{"formula": "CpH adsorbed on Si-terminated HfSi(210) (axes b < c < a)", "xc": "detailed balance with unit sticking on rev-vdW-DF2", "remark": "this method missed its lab check on binding energies", "log10(k_d/s⁻¹) for desorption at 200 °C": 5.9, "log10(k_d/s⁻¹) for desorption at 300 °C": 7.9, "log10(k_d/s⁻¹) for desorption at 400 °C": 9.4}
{"formula": "bare NiAl(110)", "case": "Cl atom (bonded to P; one of 3 alike) of intact adsorbed PCl3, coverage 1.08 per nm²", "xc": "r²SCAN on r²SCAN+rVV10 geometries", "remark": "at best metastable, as a reacted form is lower", "Cl Bader charge (ground state) [e]": -0.53, "Bader charge on Cl in the core-hole state, including the charge of the hole [e]": 0.01, "increase in the adsorbate's Bader electron population with the core hole (an overestimate of the charge transfer)": 0.73, "range of initial-state Cl 2p3/2 core-level shifts among like atoms (max − min) [eV]": 0.05}
{"formula": "gaseous ReBr4", "case": "name: rhenium tetrabromide", "xc": "PBE0-D3(BJ)//ωB97X-D3(BJ)", "electronic energy of the S = 1/2 state relative to the S = 3/2 state [eV]": 0.23}
{"formula": "bare Ru(0001) slab", "case": "C atom (bonded to 3 H and C; one of 2 alike) of intact adsorbed Ru(EtCp)2, coverage 0.99 per nm²", "xc": "RPBE ΔSCF on r²SCAN+rVV10 geometries", "remark": "not checked against measurements; at best metastable, as a reacted form is lower", "core-level C 1s binding-energy shift (relative to C bonded to 3 H and C in gaseous Ru(EtCp)2, after adding the adsorbate-free surface's work function) [eV]": -0.37}